Computed values

[harmonic transition-state theory on rev-vdW-DF2] reaction B2* → 2 B* on Si-terminated CoSi2(111) (remark: this method missed its lab check on barriers; the saddle has no imaginary mode on a rigid slab; the barrier may be too low, as DFT didn't follow the whole path): log10 of the forward rate constant in s⁻¹ (200 °C) = -4.0, log10 of the forward rate constant in s⁻¹ (300 °C) = -1.1, log10 of the forward rate constant in s⁻¹ (400 °C) = 1.1, log10 of the backward rate constant in s⁻¹ (300 °C, per site at unit coverages) = 5.4
[ωB97X-D3(BJ)] gaseous CrOCl⁺, triplet, cation of: chlorooxochromium (remark: a ground state's spin is unsure): Hirshfeld charge on the Cr atom = 1.12 e, Hirshfeld charge on the O atom = -0.11 e, Hirshfeld charge on the Cl atom = -0.02 e, Hirshfeld spin population on the Cr atom = 2.26, Hirshfeld spin population on the O atom = -0.32, Hirshfeld spin population on the Cl atom = 0.06
[r2SCAN+rVV10 + spin-orbit coupling] P adatom on a freestanding 2H-WS2 monolayer (remark: the same atoms are lower as another defect; such values missed their lab check): transition level above valence band (+1/0) = 0.02 eV, transition level below conduction band (+1/0) = 1.69 eV, transition level relative to the vacuum level (+1/0) = -5.70 eV, transition level above valence band (0/-1) = 1.52 eV, transition level below conduction band (0/-1) = 0.19 eV, transition level relative to the vacuum level (0/-1) = -4.20 eV
[HSE06] α-quartz SiO2 (P3221), nearest-neighbor C_{O}–P_{Si} pair, charge 0, spin 1/2, about C1 symmetry, nucleus: P with 3 O at 1.57 to 1.58 Å and 1 C at 1.64 Å, part of the defect, 1.64 Å from the atom with the most spin: net spin on the atom (in its Voronoi cell) = 0.059 electrons, net s spin on the atom (in its PAW sphere) = -0.005 electrons, net p spin on the atom (in its PAW sphere) = 0.007 electrons, net d spin on the atom (in its PAW sphere) = 0.033 electrons